Sc3CuGa2 (P-3m1), (0001)-oriented surface by r²SCAN => specific surface energy 1.42 J/m^2
Al2SiS (I-42d), (110)-oriented surface by r²SCAN+rVV10 => specific surface energy 0.95 J/m^2
AgGa3As2Se2 (P-4m2) by HSE => calculated direct gap E_g^dir 1.00 eV, calculated E_g^SOC 0.91 eV
Sc7Tl3 (Immm) by the RPA on formation and cohesion (on r²SCAN's orbitals) => RPA cohesive energy 3.64 eV per atom, formation energy from exact exchange plus RPA correlation (EXX+RPA) -0.22 eV per atom
Sc4SiS2 (Cmc21), (011) surface by r²SCAN => specific surface energy 1.10 J/m^2
FeB-type TiSi (Pnma), wavelength: 633, thickness: 10 by r²SCAN, for the best-conducting or the mean polarisation (remark: above a zero of ε1 at 0.28 eV that is too damped to count) => energy of the lowest-lying plasmon mode for the most conducting or the mean polarization 18.93 eV
InSnF3 (Cm) by HSE => calculated direct gap E_g^dir 3.44 eV
Mg2VCl6 (C2/m) by the RPA on the spins' coupling (on r²SCAN+U's orbitals) => E_AFM − E_FM (RPA) -12 meV per magnetic atom